- calcium bismuth vanadium oxide (CaBi₆V₄O₂₀) (P1̄), Si-for-vanadium substitution (Si(V)), 2i site at (0.34, 0.38, 0.25), under the growth conditions most favorable for the defect: r2SCAN with HSE06 band edges (remark: further charges may be stable) defect formation enthalpy with the Fermi energy at midgap 0.30 eV
- Ba3HfF10 (Cmcm), Hf on Ba's site, site 4c at 0 0.11 0.25, in the growth that favours it most: r2SCAN with HSE06 band edges defect formation enthalpy with the Fermi energy at midgap -2.40 eV
- yttrium scandium oxide (YScO₃) (Ibca), Sc interstitial (Scᵢ), growth conditions giving the lowest defect formation energy: r2SCAN with HSE06 band edges defect formation enthalpy with the Fermi energy at midgap -1.31 eV
- Ba₂LaSbO₆ (R3̄), Mn-for-Sb substitution (Mn(Sb)), growth conditions giving the lowest defect formation energy: r2SCAN with HSE06 band edges defect formation enthalpy with the Fermi energy at midgap -0.14 eV
- strontium titanium nitride (SrTiN₂) (P4/nmm), S-for-N substitution (S(N)), 2c site at fractional coordinates (0.25, 0.25, 0.68), growth optimized for forming this defect: r2SCAN with HSE06 band edges (remark: further charges may be stable) defect formation enthalpy with the Fermi energy at midgap 1.14 eV
- monoclinic AlNbO₄, Nb-on-Al antisite defect (Nb(Al)), growth conditions giving the lowest defect formation energy: r2SCAN with HSE06 band edges (remark: further charges may be stable) defect formation enthalpy with the Fermi energy at midgap -1.74 eV
- magnesium mercury zinc sulfide (Mg₂HgZnS₄) (I4̄2m), Mn-for-Mg substitution (Mn(Mg)), growth conditions giving the lowest defect formation energy: r2SCAN with HSE06 band edges defect formation enthalpy with the Fermi energy at midgap 0.02 eV
- rutile ZnF₂ (P4₂/mnm), H interstitial defect (Hᵢ), growth conditions giving the lowest defect formation energy: r2SCAN with HSE06 band edges defect formation enthalpy with the Fermi energy at midgap 0.53 eV
- CsK2Ho(PO4)2 (P-3m1), Mg on Ho's site, in the growth that favours it most: r2SCAN with HSE06 band edges (remark: further charges may be stable) defect formation enthalpy with the Fermi energy at midgap -0.73 eV
- Ag₂In₂TeSe₃ (C2), Gd-for-Ag substitution (Gd(Ag)), growth conditions giving the lowest defect formation energy: r2SCAN+rVV10 with HSE06 band edges (remark: further charges may be stable) defect formation enthalpy with the Fermi energy at midgap 1.63 eV
- calcium zinc oxide (CaZnO₂) (Pna2₁), Cl-for-O substitution (Cl(O)), Wyckoff position 4a at (0.1, 0.14, 0.45), chemical potentials most favourable to the defect: r2SCAN with HSE06 band edges defect formation enthalpy with the Fermi energy at midgap -0.03 eV
- aluminum titanium oxide (Al₄TiO₈) (C2/m), Nb-for-Ti substitution (Nb(Ti)), growth conditions giving the lowest defect formation energy: r2SCAN with HSE06 band edges (remark: further charges may be stable) defect formation enthalpy with the Fermi energy at midgap -1.03 eV
- yttrium aluminum garnet (Y₃Al₅O₁₂), Hf-for-Al substitution (Hf(Al)), Wyckoff position 16a at (0, 0, 0), chemical potentials most favourable to the defect: r2SCAN with HSE06 band edges defect formation enthalpy with the Fermi energy at midgap -1.10 eV
- Sr4Zr3TiO12 (P-1), Nb on Ti's site, in the growth that favours it most: r2SCAN with HSE06 band edges (remark: further charges may be stable) defect formation enthalpy with the Fermi energy at midgap -1.75 eV
- cesium holmium cadmium telluride (CsHoCdTe₃) (Cmcm), Mn-for-Ho substitution (Mn(Ho)), growth conditions giving the lowest defect formation energy: r2SCAN+rVV10 with HSE06 band edges defect formation enthalpy with the Fermi energy at midgap 0.23 eV
- Ba₄Nb₂TeO₁₂ (R3m), Nb-on-Te antisite defect (Nb(Te)), growth conditions giving the lowest defect formation energy: r2SCAN with HSE06 band edges defect formation enthalpy with the Fermi energy at midgap 0.05 eV
- barium tungsten oxide (Ba₃W₂O₉) (R3̄c), Ba interstitial (Baᵢ), growth conditions giving the lowest defect formation energy: r2SCAN with HSE06 band edges defect formation enthalpy with the Fermi energy at midgap 3.91 eV
- strontium calcium phosphide (SrCa₂P₂) (P3̄m1), Mn-for-Ca substitution (Mn(Ca)), growth conditions giving the lowest defect formation energy: r2SCAN+rVV10 with HSE06 band edges defect formation enthalpy with the Fermi energy at midgap 0.68 eV
- barium lanthanum scandium oxide (BaLa₂Sc₂O₇) (P4₂/mnm), K-for-Ba substitution (K(Ba)), growth conditions giving the lowest defect formation energy: r2SCAN with HSE06 band edges defect formation enthalpy with the Fermi energy at midgap -0.63 eV
- calcium hafnium zirconium oxide (Ca₂HfZrO₆) (P2₁/c), Al-for-Hf substitution (Al(Hf)), growth conditions giving the lowest defect formation energy: r2SCAN with HSE06 band edges defect formation enthalpy with the Fermi energy at midgap 0.18 eV
- ZnAlON (Pmc21), Si on Al's site, in equilibrium with the phases into which the crystal would decompose: r2SCAN with HSE06 band edges defect formation enthalpy with the Fermi energy at midgap 0.51 eV
- magnesium mercury sulfide (MgHg₂S₃) (Imm2), Gd-for-Hg substitution (Gd(Hg)), growth conditions giving the lowest defect formation energy: r2SCAN+rVV10 with HSE06 band edges defect formation enthalpy with the Fermi energy at midgap 0.72 eV
- BaSrO2 (R-3m), Cl on O's site, in the growth that favours it most: r2SCAN with HSE06 band edges (remark: further charges may be stable) defect formation enthalpy with the Fermi energy at midgap -0.43 eV
- TeOF₂ (P2₁), O-on-F antisite defect (O(F)), Wyckoff position 2a at (0.3, 0.08, 0.17), chemical potentials most favourable to the defect: r2SCAN+rVV10 with HSE06 band edges defect formation enthalpy with the Fermi energy at midgap 0.64 eV